Compound & System & Functional & Result \\
\hline
aqueous [Sr(C2O4)(OH)(H2O)5]⁻ & distorted dodecahedral, singlet, ligand bound by 2 carboxyl O; ligand, in any protonation state: oxalate & ωB97M-V/SMD//B3LYP-D4 with no outer waters & HOMO energy -9.286 eV; LUMO energy level (E_LUMO, potentially a diffuse state) 0.518 eV; continuum solvation free energy ΔG_solv -481.2 kJ mol⁻¹; dipole moment about the center of mass 22.26 D \\
aqueous [Ni(NH3)4(H2O)2]³⁺ & octahedral, doublet & ωB97M-V/SMD//B3LYP-D4 with no outer waters & HOMO energy -11.712 eV; LUMO energy level (E_LUMO, potentially a diffuse state) -2.386 eV; continuum solvation free energy ΔG_solv -1889.0 kJ mol⁻¹; dipole moment about the center of mass 2.69 D \\
aqueous [Ba(OH)2(H2O)6] & distorted square antiprismatic, singlet & ωB97M-V/SMD//B3LYP-D4 with no outer waters & HOMO energy -10.006 eV; LUMO energy level (E_LUMO, potentially a diffuse state) 0.360 eV; continuum solvation free energy ΔG_solv -170.5 kJ mol⁻¹; total dipole μ_tot 13.13 D \\
aqueous [Fe(C2H8N2)3]³⁺ & octahedral, doublet, ligand bound by 6 amine N; ligand, in any protonation state: ethylenediamine & ωB97M-V/SMD//B3LYP-D4 with no outer waters & HOMO energy -11.214 eV; LUMO energy level (E_LUMO, potentially a diffuse state) -0.538 eV; continuum solvation free energy ΔG_solv -1687.0 kJ mol⁻¹; dipole moment about the center of mass 0.10 D \\
aqueous [Au(C2H8N2)2]³⁺ & square planar, singlet, ligand bound by 4 amine N; ligand, in any protonation state: ethylenediamine & ωB97M-V/SMD//B3LYP-D4 with no outer waters & HOMO energy -12.339 eV; LUMO energy level (E_LUMO, potentially a diffuse state) -1.473 eV; continuum solvation free energy ΔG_solv -1790.6 kJ mol⁻¹; dipole moment about the center of mass 0.00 D \\
[PtCl2(OH)2]²⁻ dianion in the aqueous phase & square-planar configuration, multiplicity 1 & ωB97M-V/SMD//B3LYP-D4 with no outer waters & HOMO energy -7.981 eV; LUMO energy level (E_LUMO, potentially a diffuse state) 0.973 eV; continuum solvation free energy ΔG_solv -823.6 kJ mol⁻¹; dipole moment about the center of mass 2.25 D \\
aqueous [VO(C6H5O7)(H2O)2]⁻ & distorted octahedral, doublet, ligand bound by 1 alcohol O and 2 carboxyl O, protonated at carboxyl O; ligand, in any protonation state: citrate & ωB97M-V/SMD//B3LYP-D4 with no outer waters & HOMO energy -9.210 eV; LUMO energy level (E_LUMO, potentially a diffuse state) 0.549 eV; continuum solvation free energy ΔG_solv -356.6 kJ mol⁻¹; dipole moment about the center of mass 16.89 D \\
[Sn(HPO4)(OH)3(H2O)2]⁻ in aqueous solution & octahedral, singlet, ligand bound by 1 phosphoryl O, protonated at phosphoryl O; ligand, in any protonation state: phosphate & ωB97M-V/SMD//B3LYP-D4 with no outer waters & HOMO energy -10.077 eV; LUMO energy level (E_LUMO, potentially a diffuse state) 0.356 eV; continuum solvation free energy ΔG_solv -330.1 kJ mol⁻¹; dipole moment about the center of mass 6.82 D \\
aqueous [Mn(C2H7O7P2)(H2O)4]⁺ & octahedral, sextet, ligand bound by 2 phosphoryl O, protonated at alcohol O and phosphoryl O ×3; ligand, in any protonation state: 1-hydroxyethane-1,1-diphosphonate & ωB97M-V/SMD//B3LYP-D4 with no outer waters & HOMO energy -9.532 eV; LUMO energy level (E_LUMO, potentially a diffuse state) 0.417 eV; continuum solvation free energy ΔG_solv -375.1 kJ mol⁻¹; dipole moment about the center of mass 19.23 D \\
[Ag(C3H2O4)(OH)]²⁻ dianion in the aqueous phase & linear, singlet, ligand bound by 1 carboxyl O; ligand, in any protonation state: malonate & ωB97M-V/SMD//B3LYP-D4 with no outer waters & HOMO energy -9.035 eV; LUMO energy level (E_LUMO, potentially a diffuse state) 0.819 eV; continuum solvation free energy ΔG_solv -805.8 kJ mol⁻¹; dipole moment about the center of mass 13.83 D \\
aqueous [Hf(C7H4O3)(OH)2(H2O)3] & distorted capped trigonal prismatic, singlet, ligand bound by 1 carboxyl O and 1 phenolic O; ligand, in any protonation state: salicylate & ωB97M-V/SMD//B3LYP-D4 with no outer waters & HOMO energy -8.340 eV; LUMO energy level (E_LUMO, potentially a diffuse state) 0.581 eV; continuum solvation free energy ΔG_solv -248.3 kJ mol⁻¹; total dipole μ_tot 23.08 D \\
[Hf(C2H3O2)2(OH)3(H2O)]⁻ in aqueous solution & pentagonal bipyramidal, singlet, ligand bound by 3 carboxyl O; ligand, in any protonation state: acetate & ωB97M-V/SMD//B3LYP-D4 with no outer waters & HOMO energy -10.304 eV; LUMO energy level (E_LUMO, potentially a diffuse state) 0.814 eV; continuum solvation free energy ΔG_solv -304.0 kJ mol⁻¹; dipole moment about the center of mass 6.58 D \\